DFT results

Compound & Symmetry & Case & Functional & Remark & Result \\
\hline
Rh$_5$B$_4$ & P6$_3$/mmc, No. 194 & -0.5% uniaxial strain along [11-20] & PBEsol & doubtful & DOS within ~0.4 eV of E$_F$ 0.327 states/eV per atom \\
ordered PdSe$_{0.5}$S$_{1.5}$ & Pc, No. 7 & - & rev-vdW-DF2 & - & DOS within ~0.4 eV of E$_F$ 0.183 states/eV per atom \\
ordered CdS$_{0.5}$Te$_{0.5}$ & C2/m, No. 12 & - & PBE & doubtful & DOS within ~0.4 eV of E$_F$ 0.202 states/eV per atom \\
Sn$_2$CdPb$_3$Te$_6$ & Amm2, No. 38 & -3% biaxial strain in the (100) plane, other dimensions held & PBE & doubtful & DOS within ~0.4 eV of E$_F$ 0.123 states/eV per atom \\
W$_3$NbSe$_8$ & Imm2, No. 44 & at 2 GPa & PBE+D3(BJ) & doubtful & DOS within ~0.4 eV of E$_F$ 0.263 states/eV per atom \\
FeMoB & Fmmm, No. 69 & - & PBE & - & DOS within ~0.4 eV of E$_F$ 0.692 states/eV per atom; highest spin moment of any atom 1.949 Bohr magnetons \\
SnMo$_2$TiS$_8$ & C2/m, No. 12 & - & r²SCAN & - & DOS within ~0.4 eV of E$_F$ 0.478 states/eV per atom \\
Bi$_3$GaIn$_2$ & C222, No. 21 & +0.8% biaxial strain in the (100) plane & PBE+D3(BJ) & - & DOS within ~0.4 eV of E$_F$ 0.363 states/eV per atom \\
Sn$_3$Cu$_2$AuNi$_6$ & P$\bar{3}$m1, No. 164 & -1% biaxial strain in the (0001) plane & PW91 & - & DOS within ~0.4 eV of E$_F$ 0.534 states/eV per atom \\
aluminium arsenide & Cmcm, No. 63 & - & LDA & - & DOS within ~0.4 eV of E$_F$ 0.363 states/eV per atom \\
MoW$_3$Ge$_3$Si$_5$ & Cm, No. 8 & -0.8% uniaxial strain along [001] & PBE & - & DOS within ~0.4 eV of E$_F$ 0.185 states/eV per atom; strain energy 1.221 meV per atom; uniaxial tensile stress (negative in compression) -3.303 GPa \\
IrCS$_4$ & P2$_1$/c, No. 14 & +1.5% uniaxial strain along [100] & PBEsol & - & DOS within ~0.4 eV of E$_F$ 0.140 states/eV per atom; strain energy 1.472 meV per atom; uniaxial tensile stress (negative in compression) 1.884 GPa \\
Co$_7$Mo$_3$Ti$_3$ & R3m, No. 160 & -1.5% biaxial strain in the (11-20) plane & r²SCAN+rVV10 & - & DOS within ~0.4 eV of E$_F$ 1.235 states/eV per atom; strain energy 8.268 meV per atom; avg. in-plane stress (+ = tension) -7.368 GPa \\
Sn$_3$HfSe$_8$ & Pm$\bar{3}$m, No. 221 & at 2 GPa & RPBE & - & DOS within ~0.4 eV of E$_F$ 0.699 states/eV per atom \\
AgCaO$_2$ & Cmme, No. 67 & - & PBEsol & - & DOS within ~0.4 eV of E$_F$ 0.212 states/eV per atom \\
ordered CrSe$_{0.5}$Te$_{0.5}$ & Amm2, No. 38 & -2.25% biaxial strain in the (100) plane, other dimensions held & PBEsol & - & DOS within ~0.4 eV of E$_F$ 0.719 states/eV per atom; highest spin moment of any atom 2.990 Bohr magnetons; strain energy 8.821 meV per atom; avg. in-plane stress (+ = tension) -3.404 GPa \\
ordered Ni$_2$Ge$_{0.25}$Si$_{0.75}$ & Imm2, No. 44 & at 8 GPa & rev-vdW-DF2 & - & DOS within ~0.4 eV of E$_F$ 0.487 states/eV per atom \\
Al$_3$ZnPt$_{12}$ & P4/mmm, No. 123 & - & TPSS & - & DOS within ~0.4 eV of E$_F$ 0.657 states/eV per atom \\
Mn$_2$Zr Laves phase & - & no spin & rSCAN & - & DOS within ~0.4 eV of E$_F$ 1.275 states/eV per atom \\
SnSi$_5$ & P$\bar{3}$m1, No. 164 & - & PBEsol & - & DOS within ~0.4 eV of E$_F$ 0.101 states/eV per atom \\
tin ditelluride & Fd$\bar{3}$m, No. 227 & - & PBEsol & - & DOS within ~0.4 eV of E$_F$ 0.649 states/eV per atom \\
WSiC$_2$ & Pm, No. 6 & +1.5% uniaxial strain along [010] & r²SCAN & - & DOS within ~0.4 eV of E$_F$ 0.315 states/eV per atom; strain energy 2.557 meV per atom; uniaxial tensile stress (negative in compression) 4.859 GPa \\
Ba2CaPb3O9 & P-3m1 & - & r²SCAN & - & DOS within ~0.4 eV of E$_F$ 0.259 states/eV per atom \\
TiZrTa$_2$O$_8$ & Pmm2, No. 25 & - & PBEsol & doubtful & DOS within ~0.4 eV of E$_F$ 0.483 states/eV per atom; spin polarization around the Fermi energy 75.59 % \\